DFT results

PBEsol run on Ga5Co2La in Immm, No. 71, (100) surface, d_slab = 7.9 Å finished: density of states within about 0.2 eV of the Fermi level = 0.763 states/eV per atom
HSE12s run on TaRu, (010) film, about 10 Å thick, with Ni for the outermost Ru finished: density of states within about 0.2 eV of the Fermi level = 0.990 states/eV per atom
PBEsol run on Pt3Si in Pnma, No. 62, (001) surface, d_slab = 5.5 Å finished: density of states within about 0.2 eV of the Fermi level = 0.733 states/eV per atom
HSE06 run on V5Sb4 in I4/m, No. 87, (110) surface, d_slab = 6.9 Å finished: density of states within about 0.2 eV of the Fermi level = 0.371 states/eV per atom
PBEsol run on ZnRuMnV in F-43m, No. 216 (remark: doubtful) finished: density of states within about 0.2 eV of the Fermi level = 0.777 states/eV per atom, mean Fermi velocity = 2.090 10⁵ m/s, spin polarisation near the Fermi level = -81.89 %, shear modulus (Hill average) = 76.89 GPa, Young's modulus (Hill average) = 204.9 GPa, elastic constant C11 = 260.5 GPa
BLYP run on Au2ScY2 in P4/mbm, No. 127, (100) surface, d_slab = 11.9 Å finished: density of states within about 0.2 eV of the Fermi level = 1.125 states/eV per atom
optB88-vdW run on Ta4NbMo5 in P4/mmm finished: density of states within about 0.2 eV of the Fermi level = 0.678 states/eV per atom
HSE06 run on Ti3Hf2CN4 in I4mm, No. 107, (110) surface, d_slab = 8.7 Å finished: density of states within about 0.2 eV of the Fermi level = 0.239 states/eV per atom
r2SCAN+rVV10 run on WPt2Ni2 in C2/m finished: density of states within about 0.2 eV of the Fermi level = 0.735 states/eV per atom
HSE06 run on TaCu2Zn3 in P4/mmm, (110) surface, 4.0 Å film (remark: doubtful) finished: density of states within about 0.2 eV of the Fermi level = 0.369 states/eV per atom
HSE12 run on Zr2NiAsP in P63/mmc finished: density of states within about 0.2 eV of the Fermi level = 0.127 states/eV per atom
HSEsol run on AuCuSn3 in P-1, (110) surface, 7.6 Å film finished: density of states within about 0.2 eV of the Fermi level = 0.297 states/eV per atom
r2SCAN+D3(BJ) run on Zn6Cu5Pd in Cmmm, No. 65, (010) surface, d_slab = 5.7 Å finished: density of states within about 0.2 eV of the Fermi level = 0.324 states/eV per atom
MS-B86bl run on Ta3C2 in R-3c, (10-11) surface, 4.5 Å film finished: density of states within about 0.2 eV of the Fermi level = 0.568 states/eV per atom
r2SCAN run on SnPdZr in P6_3/mmc, No. 194 finished: density of states within about 0.2 eV of the Fermi level = 0.674 states/eV per atom
HSE06 run on Sc2S in P6_3/mmc, No. 194, (10-10) surface, d_slab = 5.9 Å finished: density of states within about 0.2 eV of the Fermi level = 0.715 states/eV per atom